Calculated properties

## Ga3PAs2 in P3m1, (11-20) surface, 3.9 Å film
DFT (PBE) results
remark: doubtful: it includes the strain energy of another functional's geometry
surface energy: 0.49 J/m2

## Pd3 Ti2(001) surface in Cmcm, orthorhombic, film 4.6 angstroms in thickness
MEAM (force field) results
surface energy: 1.96 J/m2

## C2 Si1 Ta1(11-20) surface in R3m, rhombohedral, film 4.8 angstroms in thickness
DFT (PBEsol) results
surface energy: 2.12 J/m2

## As2 Fe1(010) surface in Pnnm, orthorhombic, film 12.0 angstroms in thickness
DFT (PBEsol) results
remark: doubtful: it includes the strain energy of another functional's geometry
surface energy: 1.64 J/m2

## C1 Li1(100) surface in Immm, orthorhombic, film 10.9 angstroms in thickness
DFT (PBE) results
surface energy: 0.47 J/m2

## Co1 Hf1 Ni1 Si2(100) surface in I-4m2, tetragonal, film 5.5 angstroms in thickness
DFT (PBEsol) results
surface energy: 2.64 J/m2

## Ag2CuAl2 in Immm, (010) surface, 7.8 Å film
EAM (force field) results
surface energy: 1.12 J/m2

## Co1 Ge1 Ni1 Si1(010) surface in Pmc2_1, orthorhombic, film 17.8 angstroms in thickness
DFT (r2SCAN) results
remark: doubtful: it includes the strain energy of another functional's geometry
surface energy: 2.11 J/m2

## Al1 B1 N2(010) surface in Cm, monoclinic, film 5.4 angstroms in thickness
DFT (LDA) results
remark: doubtful: it includes the strain energy of another functional's geometry
surface energy: 2.04 J/m2

## K4 P2 Zn1(11-20) surface in R-3m, rhombohedral, film 11.2 angstroms in thickness
DFT (PBEsol) results
surface energy: 0.31 J/m2

## C1 Hf2 N2 Ti1(010) surface in Imm2, orthorhombic, film 9.0 angstroms in thickness
PET-OMat-S (machine-learned potential) results
surface energy: 1.21 J/m2

## O5 Ta2(001) surface in C2/m, monoclinic, film 13.8 angstroms in thickness
DFT (PBE) results
remark: doubtful: it includes the strain energy of another functional's geometry
surface energy: 0.74 J/m2

## C54-TiSi2(001) surface, film 6.4 angstroms in thickness
DFT (PBEsol) results
remark: doubtful: it includes the strain energy of another functional's geometry
surface energy: 2.26 J/m2

## delafossite PdCoO2 in R-3m, (11-20) surface, 8.6 Å film
DFT (PBE) results
surface energy: 1.41 J/m2

## TlSe-type InTe(101) surface, film 5.5 angstroms in thickness
DFT (PBE) results
surface energy: 0.10 J/m2

## Ru(10-10) surface, film 4.6 angstroms in thickness
PET-OMat-S (machine-learned potential) results
surface energy: 2.81 J/m2

## Hf1 O4 Zr1(001) surface in P2_1, monoclinic, film 10.5 angstroms in thickness
PET-MAD-S 1.6+D3(BJ) (machine-learned potential) results
surface energy: 3.07 J/m2

## Ga6 Ti1 W1(010) surface in C2/m, monoclinic, film 3.8 angstroms in thickness
DFT (PBE) results
surface energy: 1.33 J/m2

## Ag in Fm-3m, (001) surface, 10.4 Å film
SCC-DFTB (tight binding) results
surface energy: 1.20 J/m2
measured: Ag (Fm-3m): mean surface energy 1.14 J/m² (crystal-vapor)

## Th2S3-type Ti2O3(001) surface, film 4.1 angstroms in thickness
DFT (PBE) results
surface energy: 1.67 J/m2

## As1 W1(110) surface in I4_1md, tetragonal, film 4.7 angstroms in thickness
AM05 results
remark: doubtful: it includes the strain energy of another functional's geometry
surface energy: 1.13 J/m2

## ZrPtSi2 in Pmn21, (100) surface, 8.1 Å film
DFT (PBEsol) results
surface energy: 1.39 J/m2

## La1 Y1(11-20) surface in P-6m2, hexagonal, film 5.3 angstroms in thickness
DFT (PBE) results
remark: doubtful: it includes the strain energy of another functional's geometry
surface energy: 0.82 J/m2

## Ga1 N3 Sr3(0001) surface in P6_3/m, hexagonal, film 8.1 angstroms in thickness
PET-OMat-S (machine-learned potential) results
surface energy: 0.47 J/m2